DFT results

ordered SrMg₀.₅Zn₀.₅(110) in P4/mmm, d_slab = 5.5 Å | r2SCAN | work function 2.63 eV
HgPb₂S₃(001) in C2/m, d_slab = 12.0 Å | HISS+SOC | electron affinity χ 3.47 eV
AlGa₂InO₆(112̄0) in R3̄, d_slab = 10.3 Å | LDA | electron affinity χ 5.55 eV
BaMg2PNO8 in P3 | r2SCAN (remark: doubtful: the cell and its end members may not have kept one structure) | ΔE_mix vs. P3̄ BaMg₂P₂O₈ and P3̄ BaMg₂N₂O₈ 16.92 meV atom⁻¹
CsCuS4 in P212121 | DD-r2SCANH+SOC | calculated max. energy gap near EF 3.629 eV | calculated electronic gap between occupied and empty levels 3.629 eV
Au₃PtLa₄Ge₈ in Cm | r2SCAN | avg. distance from Pt to its 5 NNs 2.504 Å | avg. distance from Au to its 5 NNs 2.599 Å
In₂Ti₆N in Fm3̄m | r2SCAN | a-axis lattice constant 8.339 Å | crystallographic density Dx 6.080 g/cm^3 | mean nearest-neighbour distance 2.308 Å | separation of the closest pair of atoms 2.125 Å
Sc2Al3SiGe in Cm | BEEF-vdW | density of electronic states g(E) within roughly 0.4 eV on either side of the Fermi level 0.316 states/eV per atom | ΔE_mix vs. C2/m Sc₂Al₃Ge₂ and C2/m Sc₂Al₃Si₂ 5.406 meV atom⁻¹
YSi₂TaO₈ in I4̄m2 | MACE-MPA-0 (machine-learned potential) | cell volume per atom 11.4 Å^3/atom
ReKCl₅F in I4mm | PBEsol | cell volume per atom 36.0 Å^3/atom
Ge4STe3 in Cm, neutral S vacancy (site 1 of 2), 32-atom cell | mTASK | calculated max. energy gap near EF 0.594 eV | calculated electronic gap between occupied and empty levels 0.594 eV
B1 InAs(001), d_slab = 11.3 Å | r2SCAN (remark: doubtful) | density of electronic states g(E) within roughly 0.2 eV on either side of the Fermi level 0.495 states/eV per atom
HfPdSb in Pnma, (010) surface, 8.7 Å film | PBEsol | specific surface energy 1.34 J m-2
Pt₁₆Zn₂Si₉ in P1, closely spaced dopants | r2SCAN (remark: doubtful: it includes the strain energy of another functional's geometry) | defect pairing energy (negative when pairing is favourable) 0.072 eV
Sc3InAl2N6 in P2/m, neutral N vacancy (next to 4 Al and 2 Sc), 24-atom cell | PBEsol | calculated electronic gap between occupied and empty levels 0.000 eV
Zr₆O₁₁ in Pmm2 | CAM-B3LYP | calculated electronic gap between occupied and empty levels 3.871 eV